r²SCAN predicts that tetragonal OSc2Y2 (P4/mmm, No. 123) has a share of the equilibrium shape on {001} of 8.3 %.